formula  space group  system  theory  remark  result
TaZrSi  I4/mmm  -  PET-OMat-S (machine-learned potential)  -  C44 80.86 GPa; Poisson's ratio ν_H in the Hill approximation 0.304
Al₅GaAs₄Sb₂  P2  point defect Mg_{Al} (site 1 of 3), site fraction 1/10  DFT (r2SCAN)  -  substitution energy E_sub 0.57 eV
ordered Sc₂In₀.₅Al₀.₅  Amm2  -  r2SCAN+SOC  -  density of electronic states g(E) within roughly 0.4 eV on either side of the Fermi level 1.075 states/eV per atom
La2PdSb2  P63mc  neutral La vacancy (site 1 of 2), 40-atom cell  DFT-PBEsol  -  mean radial displacement of the defect's first coordination shell (positive outward) -0.160 Å
Hf₂S (dihafnium sulfide)  P6₃/mmc  (11-20) surface plane, slab thickness = 10.0 Å  BEEF-vdW  -  density of electronic states g(E) within roughly 0.2 eV on either side of the Fermi level 0.549 states/eV per atom
Sc2In2S  R-3m  (11-20) surface, 3.5 Å film  hybrid DFT (HSE06)  doubtful: it includes the strain energy of another functional's geometry  surface formation energy 0.89 J/m2
Zr₈N₃O₂(100) slab  C2/m  slab thickness = 15.6 Å  DFT (r2SCAN)  -  surface formation energy 1.84 J/m2
AlPt₉Ta₂  P4/mmm  point defect V_{Ta}×, 24 atoms per supercell, pure elements as reference  BLYP  doubtful: it includes the strain energy of another functional's geometry  defect formation energy 0.01 eV
AlZn₂Ca₅  Fmmm  point defect Zn_{Al}×, 32 atoms/cell  r2SCAN+D3(BJ)  -  density of electronic states g(E) within roughly 0.4 eV on either side of the Fermi level 0.789 states/eV per atom
GaAuLa₆  C2/m  point defect Zn_{Au}, site fraction 1/4  DFT-PBEsol  -  density of electronic states g(E) within roughly 0.4 eV on either side of the Fermi level 1.221 states/eV per atom
Ga₃PAs₂(110) slab  Cmc2₁  slab thickness = 11.6 Å  BEEF-vdW  -  CBM depth below vacuum 4.00 eV
TaSr₆O₈  Fm-3m  point defect Na_{Sr}, site fraction 1/12  DFT-PBEsol  -  substitution energy E_sub 0.21 eV
MgV5Ru6  Immm  (001) surface, 18.9 Å film  DFT (r2SCAN)  -  workfunction 4.85 eV
Al₂PtBa(001) slab  Cmcm  slab thickness = 14.6 Å  HSE12s  -  density of electronic states g(E) within roughly 0.2 eV on either side of the Fermi level 0.501 states/eV per atom
GaAl₃In₆P₄As₆  Pm  -  MACE-MPA-0 (machine-learned potential)  -  bulk modulus 64 GPa
In₇N₂P₃As₂  P1  point defect O_{P} (site 1 of 3), site fraction 1/6  DFT-PBEsol  -  calculated HOMO-LUMO gap 0.000 eV